Computed values

2% biaxially tensile-strained free-standing ML 2H-WS2 containing one C_S defect
functional: r²SCAN+rVV10 with spin–orbit coupling
remark: such values missed their lab check
acceptor level (0/−) above E_v: 1.11 eV
acceptor level (0/−) below E_c: 0.32 eV
vacuum-referenced (0/-1) charge transition level: -4.68 eV